DFT results

formula  space group  system  theory  remark  defect formation energy [eV]
tetragonal HfFeIr2Co2Ga2  P-4m2, no. 115  neutral missing Hf atom, 32-atom host supercell, chemical potentials taken from the elemental phases  SevenNet-l3i5 (machine-learned potential)  -  3.1
trigonal Y3IrNi2Al3  P31m, no. 157  neutral Ni-on-Y antisite defect, 27-atom host supercell, chemical potentials taken from the elemental phases  HSE06  doubtful: it includes the strain energy of another functional's geometry  2.2
hexagonal HfIrGe  P6_3mc, no. 186  neutral Hf-on-Ge antisite defect, 36-atom host supercell, chemical potentials taken from the elemental phases  HSE06  doubtful: it includes the strain energy of another functional's geometry  0.8
monoclinic Ga7As2Sb5  Cm, no. 8  neutral missing Sb atom (site 1 of 5), 42-atom host supercell, chemical potentials taken from the elemental phases  r²SCAN+D4  doubtful: it includes the strain energy of another functional's geometry  3.0
triclinic MgMnVP2O8F2  P-1, no. 2  neutral missing O atom (site 4 of 4), 30-atom host supercell, chemical potentials taken from the elemental phases  SOGGA  doubtful: it includes the strain energy of another functional's geometry  4.4
monoclinic In2Sn3S7  P2_1/m, no. 11  neutral missing Sn atom (site 2 of 3), 48-atom host supercell, chemical potentials taken from the elemental phases  PET-OMat-S (machine-learned potential)  -  1.4
IrPd3Ni4Si8  Cm  neutral Pd vacancy (next to 2 Ni, 2 Pd and 6 Si), 32-atom cell, from the pure elements  LDA  doubtful: it includes the strain energy of another functional's geometry  2.4
orthorhombic WAl3  Pmm2, no. 25  neutral W-on-Al antisite defect (site 1 of 3), 32-atom simulation cell, Al-rich chemical potentials  HSE06  doubtful: it includes the strain energy of another functional's geometry  1.7
triclinic Ca2Zn2As3  P-1, no. 2  neutral As-on-Ca antisite defect (10-fold site), 28-atom host supercell, chemical potentials taken from the elemental phases  PET-OMAD-S (machine-learned potential)  -  3.7
monoclinic Ag2HgSiSe2Te2  C2, no. 5  neutral Se-on-Si antisite defect, 32-atom host supercell, chemical potentials taken from the elemental phases  PBEsol  -  1.8
ScGa3Al2N6  R3  neutral Al vacancy (site 1 of 2), 48-atom cell, from the pure elements  SevenNet-0 (machine-learned potential)  -  8.5
trigonal RbMnO6I  P312, no. 149  neutral Mn interstitial, 27-atom host supercell, chemical potentials taken from the elemental phases  r2SCAN  -  -0.1